Task: estimate the rev-vdW-DF2 result for arsenic replacing sulfur (As(S)) (next to 1 Mo and 2 Nb) in Mo2NbS8W in #25 (substitution level 1/16).
Answer: unit-cell parameter a 3.201 Å, lattice parameter b 12.32 Å, c-axis lattice parameter 5.556 Å, mean dopant–neighbour distance over the 3 closest atoms 2.624 Å and ΔV_atom/V_atom 0.777 %